Computed values

| compound | space group | method | remark | result |
|---|---|---|---|---|
| tetragonal MgMnPt6 | P4/mmm | r2SCAN meta-GGA | - | elastic stiffness C11 302 GPa; elastic stiffness C12 174 GPa; elastic stiffness C13 172 GPa; elastic stiffness C33 301 GPa; elastic stiffness C44 111 GPa; elastic stiffness C66 114 GPa |
| orthorhombic ScPdIn2 | Cmcm | r2SCAN meta-GGA | - | elastic stiffness C11 139 GPa; elastic stiffness C12 65.1 GPa; elastic stiffness C13 95.5 GPa; elastic stiffness C22 153 GPa; elastic stiffness C23 73.3 GPa; elastic stiffness C33 118 GPa |
| rhombohedral Ca3Mg2Zn7 | R-3m | r2SCAN meta-GGA | - | elastic stiffness C11 97.5 GPa; elastic stiffness C12 29.7 GPa; elastic stiffness C13 25.5 GPa; elastic stiffness C33 117 GPa; elastic stiffness C44 27.6 GPa; elastic stiffness C14 1.8 GPa |
| orthorhombic TaFe2B | Cmcm | r2SCAN meta-GGA | - | elastic stiffness C11 378 GPa; elastic stiffness C12 178 GPa; elastic stiffness C13 163 GPa; elastic stiffness C22 465 GPa; elastic stiffness C23 104 GPa; elastic stiffness C33 419 GPa |
| monoclinic Co3NiAs4 | Pm | r2SCAN meta-GGA | - | elastic stiffness C44 56.4 GPa; elastic stiffness C55 101 GPa; elastic stiffness C66 98.0 GPa; elastic stiffness C15 2.5 GPa; elastic stiffness C25 1.8 GPa; elastic stiffness C35 1.4 GPa |
| hexagonal Y3Mg3IrCuZn | P-6 | r2SCAN meta-GGA | - | elastic stiffness C11 90.5 GPa; elastic stiffness C12 42.0 GPa; elastic stiffness C13 60.3 GPa; elastic stiffness C33 89.1 GPa; elastic stiffness C44 40.1 GPa |
| orthorhombic Rb2Ga2P2S9 | Pmn2_1 | r2SCAN+rVV10 | - | elastic stiffness C11 62.5 GPa; elastic stiffness C12 6.1 GPa; elastic stiffness C13 9.5 GPa; elastic stiffness C22 28.3 GPa; elastic stiffness C23 7.8 GPa; elastic stiffness C33 37.4 GPa |
| triclinic Na3Th(PO4)(P2O7) | P-1 | r2SCAN meta-GGA | - | elastic stiffness C44 24.6 GPa; elastic stiffness C55 37.6 GPa; elastic stiffness C66 21.8 GPa; elastic stiffness C14 -2.4 GPa; elastic stiffness C15 5.1 GPa; elastic stiffness C16 -7.0 GPa |
| tetragonal Sc2In3 | P4/m | r2SCAN meta-GGA | - | elastic stiffness C16 -2.0 GPa |
| MoSeS | P-6m2 | r2SCAN+rVV10 | - | elastic stiffness C11 209 GPa; elastic stiffness C12 52.5 GPa; elastic stiffness C13 11.0 GPa; elastic stiffness C33 48.6 GPa; elastic stiffness C44 15.5 GPa |
| CaAgF6 | P-1 | r2SCAN meta-GGA | - | elastic stiffness C24 -0.8 GPa; elastic stiffness C25 0.2 GPa; elastic stiffness C26 -3.3 GPa; elastic stiffness C34 20.4 GPa; elastic stiffness C35 3.1 GPa; elastic stiffness C36 0.4 GPa |
| monoclinic Zn2In2Sn | P2/m | r2SCAN meta-GGA | elastically unstable | elastic stiffness C44 -8.8 GPa; elastic stiffness C55 2.1 GPa; elastic stiffness C66 13.0 GPa; elastic stiffness C15 0.2 GPa; elastic stiffness C25 1.2 GPa; elastic stiffness C35 -1.2 GPa |
| monoclinic Sc3MnGa3 | C2/m | r2SCAN meta-GGA | - | elastic stiffness C46 1.8 GPa |
| orthorhombic Y4Au3Ge | Pmm2 | r2SCAN meta-GGA | - | elastic stiffness C44 47.9 GPa; elastic stiffness C55 13.9 GPa; elastic stiffness C66 52.8 GPa |
| orthorhombic Co5IrGa6 | Cmmm | r2SCAN meta-GGA | - | elastic stiffness C11 323 GPa; elastic stiffness C12 88.3 GPa; elastic stiffness C13 150 GPa; elastic stiffness C22 325 GPa; elastic stiffness C23 151 GPa; elastic stiffness C33 280 GPa |
| rhombohedral ordered PtGa0.25Al0.75 | R3 | r2SCAN meta-GGA | - | elastic stiffness C11 305 GPa; elastic stiffness C12 149 GPa; elastic stiffness C13 152 GPa; elastic stiffness C33 308 GPa; elastic stiffness C44 77.9 GPa; elastic stiffness C14 3.4 GPa |